Simulation summary

Within LAK on r2SCAN geometries, an O atom (of a hydroxyl; neighbours Zn at 2.08 Å (which has 4 O), Zn at 2.13 Å (4 O), In at 2.17 Å (5 O); H at 0.971 Å; 0.97 Å from the defect) at interstitial H (charge -1; as a hydroxyl; nearest metals Zn at 2.5 Å, In at 2.6 Å, Zn at 2.6 Å, In at 3.0 Å and Zn at 3.0 Å) in amorphous InGaZnO4 of low density (4.75 g/cm³) (remark: such values missed their lab check; a learned potential made the glass; it may ionize in a larger cell; metals trap two of the electrons, and in HSE06 such forms are almost never as stable as charge +1) is found to have a ¹⁷O quadrupolar coupling constant C_Q of -6.64 MHz and a η (EFG) of 0.47.
Within HSE06 on r2SCAN geometries, an O atom (bonded to 1 In, 1 Ga and 1 Zn; 3.20 Å from the defect) at interstitial H (charge -1; as a hydroxyl; nearest metals Ga at 2.4 Å, Ga at 2.4 Å, In at 2.6 Å, In at 2.6 Å and Ga at 3.0 Å) in amorphous In-Ga-Zn oxide (In:Ga:Zn = 1:3:2) (remark: such values missed their lab check; a learned potential made the glass; it may ionize in a larger cell; metals trap two of the electrons, and in HSE06 such forms are almost never as stable as charge +1) is found to have a ¹⁷O quadrupolar coupling constant C_Q of 5.13 MHz.
An O atom (bonded to 1 In, 2 Ga and 1 Zn; 2.40 Å from the defect) at an O vacancy holding two H (charge +2; as one H on metal and a hydroxyl; the missing O was bonded to 1 Ga and 3 Zn; nearest metals Zn at 1.8 Å, Zn at 1.9 Å, Zn at 2.1 Å, Ga at 2.4 Å and In at 3.4 Å) in amorphous In-Ga-Zn oxide (In:Ga:Zn = 1:2:1) was studied in HSE06 on r2SCAN geometries (remark: such values missed their lab check; a learned potential made the glass), where its ¹⁷O quadrupolar coupling constant C_Q equals -3.24 MHz.
An O atom (bonded to 2 In, 1 Ga and 1 Zn; 2.70 Å from the defect) at interstitial H (charge -1; as H on metal; nearest metals Zn at 1.7 Å, In at 2.0 Å, Ga at 2.5 Å, Zn at 3.0 Å and In at 3.1 Å) in amorphous In-Ga-Zn oxide (In:Ga:Zn = 4:2:3) was studied in LAK on r2SCAN geometries (remark: such values missed their lab check; a learned potential made the glass; usually not the lowest form at this charge; includes a lasting rearrangement of the glass), where its ¹⁷O quadrupolar coupling constant C_Q equals -2.60 MHz.
Within LAK on r2SCAN geometries, an O atom (bonded to 1 In, 1 Ga and 1 Zn; 3.50 Å from the defect) at an O vacancy (charge 0; the missing O was bonded to 4 Zn; nearest metals Zn at 1.5 Å, Zn at 1.8 Å, Zn at 1.9 Å, Zn at 2.8 Å and Zn at 3.3 Å) in amorphous In-Ga-Zn oxide (In:Ga:Zn = 1:1:4) (remark: such values missed their lab check; a learned potential made the glass; the sign means little, as η is near 1) is found to have a ¹⁷O quadrupolar coupling constant C_Q of 3.91 MHz.
Within r2SCAN, an O atom (bonded to 2 In and 2 Ga; 3.55 Å from the defect) at interstitial H (charge +1; as a hydroxyl; nearest metals In at 2.4 Å, In at 2.6 Å, In at 2.7 Å, In at 2.7 Å and Ga at 2.9 Å) in amorphous indium gallium oxide with an atomic In:Ga ratio of 2:1 (remark: such values missed their lab check; a learned potential made the glass; the sign means little, as η is near 1) is found to have a ¹⁷O quadrupolar coupling constant C_Q of -2.48 MHz and a η (EFG) of 0.97.
An O atom (bonded to 2 Ga and 1 Zn; 3.08 Å from the defect) at an O vacancy (charge +2; the missing O was bonded to 2 Ga and 1 Zn; nearest metals Zn at 2.7 Å, Ga at 2.7 Å, Ga at 3.1 Å, Zn at 3.7 Å and Ga at 3.8 Å) in amorphous gallium zinc oxide with an atomic Ga:Zn ratio of 1:1 was studied in LAK on r2SCAN geometries (remark: such values missed their lab check; a learned potential made the glass), where its ¹⁷O quadrupolar coupling constant C_Q equals 4.23 MHz.
An O atom (bonded to 3 In and 1 Ga; 3.91 Å from the defect) at an O vacancy holding one H (charge -1; as H on metal; the missing O was bonded to 3 In and 1 Ga; nearest metals Ga at 2.0 Å, In at 2.3 Å, In at 2.3 Å, In at 2.8 Å and Zn at 3.5 Å) in amorphous 3:2:1 indium-gallium-zinc oxide was studied in r2SCAN (remark: such values missed their lab check; a learned potential made the glass; it may ionize in a larger cell; metals trap two of the electrons, and in HSE06 such forms are almost never as stable as charge +1; includes a lasting rearrangement of the glass; the sign means little, as η is near 1), where its ¹⁷O quadrupolar coupling constant C_Q equals 1.34 MHz and its η (EFG) equals 0.95.
An O atom (bonded to 3 Ga; 3.86 Å from the defect) at an O vacancy holding two H (charge +2; as one H on metal and a hydroxyl; the missing O was bonded to 3 Ga; nearest metals Ga at 1.8 Å, Ga at 1.9 Å, Ga at 2.2 Å, Ga at 2.8 Å and Ga at 2.9 Å) in a-Ga2O3 was studied in HSE06 on r2SCAN geometries (remark: such values missed their lab check; a learned potential made the glass), where its ¹⁷O quadrupolar coupling constant C_Q equals 4.88 MHz.
An O atom (bonded to 4 In at 2.11 to 2.28 Å) in amorphous 2:2:1 indium-gallium-zinc oxide (melt-quench model no. 2, without defects) was studied in LAK on r2SCAN geometries (remark: such values missed their lab check; a learned potential made the glass), where its ¹⁷O quadrupolar coupling constant C_Q equals 1.75 MHz.
An O atom (bonded to 1 In and 2 Ga; 2.71 Å from the defect) at interstitial H (charge +1; as a hydroxyl; nearest metals Zn at 2.5 Å, Ga at 2.5 Å, In at 2.6 Å, In at 2.8 Å and In at 2.9 Å) in amorphous 3:1:2 indium-gallium-zinc oxide was studied in HSE06 on r2SCAN geometries (remark: such values missed their lab check; a learned potential made the glass), where its ¹⁷O quadrupolar coupling constant C_Q equals 5.38 MHz.
An O atom (bonded to 3 In; 3.05 Å from the defect) at an O vacancy holding one H (charge +1; as H on metal; the missing O was bonded to 3 In; nearest metals In at 2.0 Å, In at 2.2 Å, In at 2.5 Å, In at 3.2 Å and In at 3.7 Å) in a-In2O3 was studied in r2SCAN (remark: such values missed their lab check; a learned potential made the glass), where its ¹⁷O quadrupolar coupling constant C_Q equals 6.07 MHz and its η (EFG) equals 0.43.
Within HSE06 on r2SCAN geometries, an O atom (bonded to 2 In and 2 Zn; 3.52 Å from the defect) at interstitial H (charge +1; as a hydroxyl; nearest metals Zn at 2.4 Å, Zn at 2.5 Å, Zn at 2.6 Å, In at 2.7 Å and Zn at 2.8 Å) in amorphous indium zinc oxide with an atomic In:Zn ratio of 1:3 (remark: such values missed their lab check; a learned potential made the glass; includes a lasting rearrangement of the glass) is found to have a ¹⁷O quadrupolar coupling constant C_Q of 2.04 MHz.
Within LAK on r2SCAN geometries, an O atom (bonded to 4 Zn; 3.08 Å from the defect) at interstitial H (charge -1; as a hydroxyl; nearest metals Zn at 2.4 Å, Zn at 2.7 Å, In at 2.7 Å, In at 2.7 Å and In at 2.8 Å) in amorphous In-Ga-Zn oxide (In:Ga:Zn = 1:3:6) (remark: such values missed their lab check; a learned potential made the glass; metals trap two of the electrons, and in HSE06 such forms are almost never as stable as charge +1; includes a lasting rearrangement of the glass) is found to have a ¹⁷O quadrupolar coupling constant C_Q of -1.43 MHz.
Within r2SCAN, an O atom (bonded to 1 In, 1 Ga and 2 Zn; 3.35 Å from the defect) at an O vacancy (charge 0; the missing O was bonded to 1 Ga and 3 Zn; nearest metals Ga at 1.4 Å, Zn at 1.7 Å, Zn at 2.0 Å, Zn at 2.2 Å and In at 2.9 Å) in amorphous 1:1:2 indium-gallium-zinc oxide (remark: such values missed their lab check; a learned potential made the glass) is found to have a ¹⁷O quadrupolar coupling constant C_Q of 1.79 MHz and a η (EFG) of 0.79.
An O atom (bonded to 1 In and 2 Ga; 2.74 Å from the defect) at an O vacancy (charge +2; the missing O was bonded to 1 In and 3 Ga; nearest metals In at 2.0 Å, Ga at 2.2 Å, Ga at 2.4 Å, Ga at 2.8 Å and Ga at 3.3 Å) in amorphous indium gallium oxide with an atomic In:Ga ratio of 1:5 was studied in HSE06 on r2SCAN geometries (remark: such values missed their lab check; a learned potential made the glass; includes a lasting rearrangement of the glass), where its ¹⁷O quadrupolar coupling constant C_Q equals 5.58 MHz.
An O atom (bonded to 3 In and 1 Ga at 1.88 to 2.23 Å) in amorphous 10:1:1 indium-gallium-zinc oxide (melt-quench model no. 4, without defects) was studied in LAK on r2SCAN geometries (remark: such values missed their lab check; a learned potential made the glass), where its ¹⁷O quadrupolar coupling constant C_Q equals -2.83 MHz.
Within HSE06 on r2SCAN geometries, an O atom (bonded to 4 In; 3.32 Å from the defect) at interstitial H (charge +1; as a hydroxyl; nearest metals Zn at 2.4 Å, In at 2.5 Å, Zn at 2.6 Å, In at 2.7 Å and Zn at 2.7 Å) in amorphous indium zinc oxide with an atomic In:Zn ratio of 1:1 (remark: such values missed their lab check; a learned potential made the glass; includes a lasting rearrangement of the glass) is found to have a ¹⁷O quadrupolar coupling constant C_Q of -1.74 MHz.
An O atom (bonded to 4 Zn; 2.98 Å from the defect) at interstitial H (charge -1; as a hydroxyl; nearest metals Zn at 2.3 Å, Zn at 2.4 Å, Zn at 2.8 Å, Zn at 2.8 Å and In at 2.8 Å) in amorphous 5:1:6 indium-gallium-zinc oxide was studied in r2SCAN (remark: such values missed their lab check; a learned potential made the glass; it may ionize in a larger cell; metals trap two of the electrons, and in HSE06 such forms are almost never as stable as charge +1; includes a lasting rearrangement of the glass), where its ¹⁷O quadrupolar coupling constant C_Q equals 0.99 MHz and its η (EFG) equals 0.69.
Within r2SCAN with semicore states, an O atom (bonded to 3 In at 2.08 to 2.16 Å) in amorphous 3:1:1 indium-gallium-zinc oxide (melt-quench model no. 3, without defects) (remark: such values missed their lab check; a learned potential made the glass) is found to have a ¹⁷O quadrupolar coupling constant C_Q of 5.25 MHz.
An O atom (bonded to 3 In and 1 Zn at 2.01 to 2.21 Å) in amorphous 2:1:1 indium-gallium-zinc oxide (melt-quench model no. 7, without defects) was studied in LAK on r2SCAN geometries (remark: such values missed their lab check; a learned potential made the glass), where its ¹⁷O quadrupolar coupling constant C_Q equals -1.36 MHz.
An O atom (neighbours In at 2.04 Å (which has 5 O), In at 2.13 Å (6 O), In at 2.14 Å (6 O), Ga at 2.34 Å (4 O); 2.54 Å from the defect) at an O vacancy holding two H (charge 0; as two H on metals; the missing O was bonded to 1 In and 2 Ga; nearest metals Ga at 1.9 Å, Ga at 2.0 Å, In at 2.3 Å, In at 3.2 Å and Ga at 3.2 Å) in amorphous indium gallium oxide with an atomic In:Ga ratio of 3:1 was studied in LAK on r2SCAN geometries (remark: such values missed their lab check; a learned potential made the glass), where its ¹⁷O quadrupolar coupling constant C_Q equals 2.04 MHz and its η (EFG) equals 0.43.